Simulation summary

compound	case	method	tensile surface stress τ averaged over in-plane directions [N/m]
orthorhombic MnFeP	(100) slab, terminated by Mn over Fe	r2SCAN	-1.8